{"compound": "Bi5SbSe4Te5", "space_group": "Cm", "method": "DFT (PBE)", "remark": "doubtful: it includes the strain energy of another functional's geometry", "formation energy [eV/atom]": -0.24}
{"compound": "Mg2LaPt9", "space_group": "R-3m", "method": "DFT (PBEsol)", "formation energy [eV/atom]": -0.63}
{"compound": "K2PbGeO4", "space_group": "C2", "method": "DFT (LDA)", "remark": "doubtful: it includes the strain energy of another functional's geometry", "formation energy [eV/atom]": -1.87}
{"compound": "SiGeO4", "space_group": "P6_3mc", "method": "DFT (PBEsol)", "formation energy [eV/atom]": -2.10}
{"compound": "CuIn2", "space_group": "Immm", "method": "DFT (LDA)", "remark": "doubtful: it relaxed to a cell whose proportions differ from the given one's by over 8%", "formation energy [eV/atom]": 0.22}
{"compound": "ScAlN2", "space_group": "R-3m", "method": "SevenNet-0 (machine-learned potential)", "formation energy [eV/atom]": -1.54}
{"compound": "MgO", "space_group": "F-43m", "method": "SevenNet-0+D3(BJ) (machine-learned potential)", "formation energy [eV/atom]": -2.71, "measured": "MgO (Fm-3m): formation enthalpy = -601.6 kJ/mol"}
{"compound": "Pb5C3Ge2", "space_group": "P3m1", "method": "SCAN", "remark": "doubtful: it includes the strain energy of another functional's geometry", "formation energy [eV/atom]": 1.11}
{"compound": "In3Ga2Sb4As", "space_group": "Imm2", "method": "PET-OMat-S (machine-learned potential)", "formation energy [eV/atom]": -0.13}
{"compound": "α-ZrSi", "space_group": "Pnma", "method": "SevenNet-l3i5 (machine-learned potential)", "formation energy [eV/atom]": -0.93, "measured": "formation enthalpy = -0.802 eV/atom (FeB type, 298 K)"}
{"compound": "MgHg2Zn2S5", "space_group": "Imm2", "method": "DFT (PBEsol)", "formation energy [eV/atom]": -0.73}
{"compound": "Hf3Si3N8", "space_group": "R-3m", "method": "DFT (PBE)", "formation energy [eV/atom]": -1.02}